Relaxed structures from a DFT study of the recoil ejection of Cl from the surface of initially bare MgO(100), then modified (O replaced by 2 Cl: 0.7 per nm²)

They can include metastable forms, forms that only their symmetry keeps from distorting, and reference structures, such as a clean host or a free molecule. Many lattices were held, and may come from another functional. Learned potentials proposed many of the starting structures, and made any amorphous part.

A slab (2 Cl, 48 Mg and 47 O atoms), relaxed in r2SCAN with the first 32 atoms held:
97
Lattice="11.8655 0 0 0 11.8655 0 0 0 20.7" pbc="T T F"
O 1.464 1.476 2
O 4.431 1.476 2
O 7.397 1.476 2
O 10.364 1.476 2
Mg 2.948 2.96 2.04
Mg 5.915 2.96 2.04
Mg 8.881 2.96 2.04
Mg 11.847 2.96 2.04
O 1.464 4.442 2
O 4.431 4.442 2
O 7.397 4.442 2
O 10.364 4.442 2
Mg 2.948 5.926 2.04
Mg 5.915 5.926 2.04
Mg 8.881 5.926 2.04
Mg 11.847 5.926 2.04
O 1.464 7.408 2
O 4.431 7.408 2
O 7.397 7.408 2
O 10.364 7.408 2
Mg 2.948 8.892 2.04
Mg 5.915 8.892 2.04
Mg 8.881 8.892 2.04
Mg 11.847 8.892 2.04
O 1.464 10.375 2
O 4.431 10.375 2
O 7.397 10.375 2
O 10.364 10.375 2
Mg 2.948 11.859 2.04
Mg 5.915 11.859 2.04
Mg 8.881 11.859 2.04
Mg 11.847 11.859 2.04
Mg 10.339 1.493 3.996
Mg 1.471 1.479 4.142
Mg 4.455 1.494 4.13
O 8.912 2.931 4.133
O 2.936 2.961 4.126
O 5.911 2.959 4.12
Mg 4.454 4.435 4.135
Mg 7.389 4.428 4.121
Mg 1.479 4.458 4.116
O 2.945 5.929 4.119
O 5.902 5.941 4.103
O 8.894 5.935 4.109
O 11.846 5.915 4.13
Mg 1.471 7.403 4.12
Mg 4.434 7.404 4.109
Mg 7.389 7.4 4.112
Mg 10.362 7.402 4.106
O 2.948 8.891 4.116
O 5.911 8.893 4.112
O 8.883 8.899 4.117
O 11.852 8.898 4.121
Mg 1.485 10.36 4.111
Mg 4.436 10.375 4.116
Mg 7.38 10.365 4.108
Mg 10.362 10.372 4.133
O 5.915 11.85 4.116
O 2.939 11.857 4.125
O 8.921 0.005 4.158
O 11.819 0.024 4.177
Mg 7.399 1.509 4.154
O 11.818 2.929 4.186
Mg 10.328 4.422 4.168
O 7.372 4.543 6.125
Mg 5.901 0.004 6.201
O 7.432 1.418 6.169
O 1.451 1.474 6.244
O 4.424 1.472 6.246
Mg 2.985 2.966 6.203
Mg 0.091 3.087 6.25
O 1.49 4.473 6.249
O 4.418 4.452 6.243
Mg 2.963 5.932 6.204
Mg 5.91 5.932 6.198
Mg 8.862 5.948 6.182
Mg 11.842 5.949 6.206
O 1.463 7.409 6.241
O 4.429 7.415 6.235
O 7.397 7.426 6.227
O 10.364 7.412 6.232
Mg 2.964 8.881 6.199
Mg 5.907 8.882 6.196
Mg 8.87 8.862 6.191
Mg 11.849 8.86 6.194
O 1.499 10.34 6.245
O 7.37 10.332 6.234
O 4.433 10.375 6.235
O 10.369 10.384 6.237
Mg 0.112 11.73 6.236
Mg 8.748 11.736 6.225
Mg 2.987 11.859 6.201
O 10.355 4.426 6.286
Mg 5.905 2.977 6.422
Mg 8.62 3.105 6.594
Cl 10.399 1.438 7.411
Cl 7.105 3.057 8.696
